## monoclinic HfO2 (P21/c), interstitial Co, charge 0, spin 1/2, about C1 symmetry, nucleus: Co with 4 O at 1.92 to 2.16 Å and 5 Hf at 2.60 to 2.75 Å, part of the defect and with the most spin
DD-PBE0 on HSE06 geometries results
remark: transition-metal guests' couplings missed their lab check; the orbital term is left out, and may be large
isotropic hyperfine coupling constant of ⁵⁹Co: -415 MHz
anisotropic ⁵⁹Co hyperfine parameter b (A∥ = a + 2b): 78.2 MHz

## gallium(III) nitride (GaN), Co-on-Ga substitution, charge 0, spin 2, about Cs symmetry, nucleus: Co with 4 N at 1.94 to 1.96 Å, part of the defect and with the most spin
r2SCAN on HSE06 geometries results
remark: transition-metal guests' couplings missed their lab check; the orbital term is left out, and may be large; in a test radical the isotropic part was over 25% off the all-electron value
isotropic hyperfine coupling constant of ⁵⁹Co: -103 MHz
anisotropic ⁵⁹Co hyperfine parameter b (A∥ = a + 2b): 38.7 MHz

## elemental silicon (Si), defect pair of a substitutional B impurity and interstitial Co, charge 0, spin 1, about C3v symmetry, nucleus: Co with 1 B at 2.17 Å and 9 Si at 2.44 to 2.79 Å, part of the defect and with the most spin
DD-PBE0 on HSE06 geometries results
remark: transition-metal guests' couplings missed their lab check; the orbital term is left out, and may be large
isotropic hyperfine coupling constant of ⁵⁹Co: -113 MHz
anisotropic ⁵⁹Co hyperfine parameter b (A∥ = a + 2b): 6.42 MHz